Calculated properties

LAK predicts that diantimony tetroxide [I4<sub>1</sub>/amd, #141] has a density of states N(E) averaged over approximately E<sub>F</sub> ± 0.2 eV of 0.205 states/eV per atom and an energy relative to the C2/c phase of 350.7 meV/atom.

DFT-PBEsol predicts that Co2Pd3Ni3Ge8 [Pm] (remark: doubtful: it includes the strain energy of another functional's geometry) has a formation energy from the elements of -0.32 eV/atom.

DFT-PBEsol predicts that nickel monosilicide [Pmmn, #59] (-2.4% uniaxial strain along [010]) has a lowest optical phonon frequency at Γ (imaginary shown as negative) of 186.8 cm⁻¹.

DFT-PBEsol gives Al<sub>2</sub>N<sub>5</sub>Sc<sub>3</sub> [C2/m, #12] (-4.5% biaxial strain in the (100) plane, other dimensions held) (remark: doubtful: the gap is so narrow that the bands may be crossed or inverted) a calculated minimum vertical band gap of 1.125 eV.

DFT-r2SCAN predicts that AgTa [P4/nmm, #129] (on the lattice of ZrAg) has a density of states N(E) averaged over approximately E<sub>F</sub> ± 0.2 eV of 0.807 states/eV per atom and an average band velocity magnitude at E<sub>F</sub> of 4.165 10⁵ m/s.

PBE+D3(BJ) predicts that HfPtSSe3 [P3m1] has a density of states N(E) averaged over approximately E<sub>F</sub> ± 0.2 eV of 0.104 states/eV per atom.

DFT-r2SCAN gives YLuTa2O8 [C2] (+1% uniaxial strain along [010]) (remark: doubtful) an effective mass of electrons of 1.44 mₑ.

MACE-MPA-0 (machine-learned potential) predicts that Ba2Sn3 [Immm] has a volume per atom of 36.1 A^3/atom.

DFT-r2SCAN gives As<sub>5</sub>Ta<sub>3</sub> [Pmmm, #47] (at 8 GPa) a volume per atom of 16.2 A^3/atom.

DFT-PBEsol predicts that F<sub>2</sub>LaO<sub>2</sub>Y [R3m, #160] has a formation energy from the elements of -3.89 eV/atom.

revPBE gives InN<sub>2</sub>Sc [P3m1, #156] (at 5 GPa) an effective mass of electrons of 0.22 mₑ.

DFT-PBE gives In<sub>2</sub>LuO<sub>6</sub>Sc [P-3m1, #164] an effective mass of electrons of 0.31 mₑ.